* amorphous InGaZnO4, Zn atom (with a share of the trapped electrons; neighbours O at 2.02, 2.04 and 2.13 Å; nearest metal In at 2.61 Å; 1.7 Å from the defect) at an O vacancy holding one H (charge -1; as H on metal; the missing O was bonded to 3 In and 1 Zn; nearest metals Zn at 1.7 Å, In at 2.0 Å, In at 2.3 Å, In at 2.3 Å and Zn at 3.0 Å): LAK ΔSCF on r2SCAN geometries (remark: not checked against measurements; a learned potential made the glass; it may ionize in a larger cell; metals trap two of the electrons, and in HSE06 such forms are almost never as stable as charge +1; without the cell's charged background, about 0.2 eV higher per unit of positive charge) E_B(Zn 2p) − ⟨E_B(Zn 2p, defect-free film)⟩ -0.20 eV